1. tungsten molybdenum oxide (W3MoO12) in No. 107: evGW@r2SCAN calculated lowest direct band-gap energy E_dir 1.483 eV
2. TiHf2S4Se2 in No. 8: vdW-DF-C09 calculated lowest direct band-gap energy E_dir 0.338 eV
3. As7PS12 in No. 6, in the Sb7PS12 lattice: HSE06+D3 calculated lowest direct band-gap energy E_dir 1.474 eV
4. rock-salt ScN in No. 225: r²SCAN calculated lowest direct band-gap energy E_dir 1.303 eV [experiment: smallest direct gap = 2.1 eV (rock-salt)]
5. CCl3F3Si in No. 12, at 1 GPa: BEEF-vdW calculated lowest direct band-gap energy E_dir 6.202 eV
6. C22H12S4 in P-1, at 1 GPa: HSE06+D3 calculated lowest direct band-gap energy E_dir 2.359 eV
7. magnesium cadmium zinc oxide (MgCdZn4O6) in No. 143, biaxial ε_∥ = +1.5%, (0001) plane: evGW@r2SCAN calculated lowest direct band-gap energy E_dir 3.276 eV
8. La2SiBr2 in No. 164: HSE12s calculated lowest direct band-gap energy E_dir 0.621 eV
9. V2Ag2MgBaO8 in No. 147, -1.6% [0001] uniaxial strain: HSE06 calculated lowest direct band-gap energy E_dir 4.687 eV
10. C14H18Br2At2N2 in No. 2, +1.5% strain along the [100] axis, no transverse cell relaxation: HSE06 calculated lowest direct band-gap energy E_dir 3.533 eV
11. Ga3In2P4Sb in No. 8, +2.4% [010] uniaxial strain: r²SCAN calculated lowest direct band-gap energy E_dir 1.087 eV
12. scandium gallium aluminum nitride (Sc3Ga2Al2N7) in No. 160, +2.4% strain along the [11-20] axis, no transverse cell relaxation: r2SCAN0 calculated lowest direct band-gap energy E_dir 3.498 eV